Computed values

## tetragonal Li₄BaN₂ (I4₁/amd)
HSEsol results
calculated VBM–CBM gap: 1.55 eV

## monoclinic ordered Hf₀.₅Ti₀.₅O₂ (P2/c)
r²SCAN results
calculated VBM–CBM gap: 3.34 eV
measured: Hf0.5Ti0.5O2 (orthorhombic, Pbcn): optical gap 3.42 eV (nanostructure, nanocrystalline sputtered film, allowed indirect transition, optical transmission)